First-principles data

Task: estimate the DFT-r2SCAN result for orthorhombic AlPdSm in Pnma.
Answer: shear modulus 32 GPa and Young's modulus (Y) 85 GPa

Q: What does r2SCAN+rVV10 give for a (210)-oriented orthorhombic ZnNiSc surface in Pnma (no spin)?
A: The γ_surf is 1.64 J/m².

Q: What does r2SCAN+rVV10, without spin-orbit coupling, over all directions give for tetragonal ordered Cd₀.₇₅Zn₀.₂₅Se in I4̄2m?
A: The electron effective mass is 0.11 mₑ.

Task: estimate the DFT-PBEsol result for a (122)-oriented orthorhombic Cr₅W₃ surface in Amm2 (no spin).
Answer: γ_surf 3.71 J/m²

Q: What does DFT-r2SCAN give for orthorhombic Sc₂YS₄ in Cmcm?
A: The bulk modulus B is 89 GPa.

Task: estimate the DFT-r2SCAN result for orthorhombic SnRh₅ in Cmmm.
Answer: mass per unit volume 11.96 g/cm^3, energy above the convex hull of competing phases 36 meV atom⁻¹, cohesive energy per atom 5.21 eV atom⁻¹ and density of states at the Fermi level 1.13 per eV per atom

Task: estimate the DFT-r2SCAN result for orthorhombic CoLiN in Pmma.
Answer: total magnetic moment per atom 0.00 Bohr magnetons per atom

Task: estimate the DFT-r2SCAN result for orthorhombic CuZr₃O in Cmcm.
Answer: atomic volume 16.4 Å3/atom

Q: What does DFT-r2SCAN give for Hf3Te in I-4?
A: The mass per unit volume is 12.55 g/cm^3, the energy above the convex hull of competing phases is 38 meV atom⁻¹, the cohesive energy per atom is 5.79 eV atom⁻¹ and the density of states at the Fermi level is 0.58 per eV per atom.

Q: What does DFT-r2SCAN give for the (111) surface of Lu4Hf3O12 in P-1?
A: The γ_surf is 1.06 J/m².

Q: What does DFT-r2SCAN give for a (110)-oriented orthorhombic Ni₂LaSi surface in Cmcm (no spin)?
A: The γ_surf is 1.37 J/m².

Q: What does DFT-HSE06 give for tetragonal TiFeSbO₆ in P4₂nm?
A: The calculated minimum direct band gap is 3.19 eV, the mass per unit volume is 5.50 g/cm^3 and the energy above the convex hull of competing phases is 15 meV atom⁻¹.

Q: What does r2SCAN+U give for rhombohedral V₂Mn₃Ca₂Ba₇O₂₀ in R3̄m?
A: The energy to create one oxygen vacancy on a crystal facet is 4.92 eV.

Q: What does DFT-r2SCAN give for a (112̄)-oriented monoclinic Rh₃Ni₂ surface in C2/m?
A: The DFT-r2SCAN adsorption energy of atomic hydrogen is -0.577 eV.

Q: What does an optimally tuned hybrid (PBE-based, with a spin-orbit correction) give for marcasite ruthenium diphosphide?
A: The min. direct gap minus Eg (optimally tuned hybrid DFT) is 0.55 eV.

Task: estimate the DFT-r2SCAN result for tetragonal RuLaSiN in P4/nmm.
Answer: mass per unit volume 6.23 g/cm^3, energy above the convex hull of competing phases 471 meV atom⁻¹, cohesive energy per atom 5.67 eV atom⁻¹ and density of states at the Fermi level 0.37 per eV per atom

Task: estimate the r2SCAN+rVV10 result for a (110)-oriented orthorhombic ordered In₀.₅Al₀.₅N surface in Pna2₁.
Answer: γ_surf 2.10 J/m²

Q: What does RPBE give for a (100)-oriented cubic Pd₁₇Se₁₅ surface in Pm3̄m?
A: The ΔE_H (RPBE) is 0.09 eV, the RPBE Ead(OH) is 0.78 eV and the H adsorption energy minus OH adsorption energy (RPBE) is -0.69 eV.

Q: What does DFT-r2SCAN give for the (2-1-13) surface of Bi2MgSnO6 in R3?
A: The γ_surf is 0.94 J/m².

Task: estimate the DFT-r2SCAN result for a (101̄0)-oriented hexagonal In₃Ir₂Ti₃ surface in P6̄2m.
Answer: γ_surf 1.60 J/m²

Task: estimate the DFT-PBEsol result for hexagonal Al₃Nb₂Hf₃ in P6₃/mcm.
Answer: total magnetic moment per atom 0.00 Bohr magnetons per atom

Q: What does RPBE give for a (112̄0)-oriented rhombohedral Fe₁₁CrSi₄ surface in R3̄m?
A: The ΔE_H (RPBE) is -0.73 eV, the RPBE Ead(CH₃) is 0.18 eV and the H adsorption energy minus CH₃ adsorption energy (RPBE) is -0.91 eV.

Task: estimate the DFT-r2SCAN result for Sc3RuC4 in Immm.
Answer: bulk modulus B 193 GPa

Task: estimate the r2SCAN+rVV10 result for rhombohedral Sc₃Te₄ in R3m.
Answer: bulk modulus B 34 GPa

Task: estimate the DFT-r2SCAN result for FeRh5Ga4 in P4/mmm.
Answer: bulk modulus B 212 GPa

Q: What does DFT-r2SCAN give for a (112̄2)-oriented hexagonal Sn₃Sc₅ surface in P6₃/mcm?
A: The electron work function is 3.69 eV.

Q: What does r2SCAN+rVV10 give for a (001)-oriented tetragonal dibarium titanate surface in I4/mmm?
A: The VBM depth below vacuum is 3.42 eV.

Task: estimate the DFT-r2SCAN result for trigonal ZnIrTi in P3̄m1.
Answer: ΔHf -0.59 eV atom⁻¹

Task: estimate the r2SCANh result for trigonal Ta₁₆TiBa₇O₄₈ in P3̄1m.
Answer: mass per unit volume 7.10 g/cm^3 and energy above the convex hull of competing phases 56 meV atom⁻¹

Q: What does the study of doping limits (r2SCAN, against HSE06's band edges) give for cubic Si₃As₄ in P4̄3m?
A: The n-type doping limit (E_CBM − EF) is -0.80 eV and the p-type doping limit above the VBM is -0.12 eV.

Q: What does r2SCAN+rVV10 give for tetragonal AlIn₂Zr₃ in P4/mmm?
A: The bulk modulus B is 106 GPa.

Q: What does DFT-r2SCAN give for tetragonal platinous sulfide in P4₂/m?
A: The ΔHf is -0.51 eV atom⁻¹.
Experimentally, PtS (cooperite, P42/mmc) has a formation enthalpy of -81.6 kJ/mol.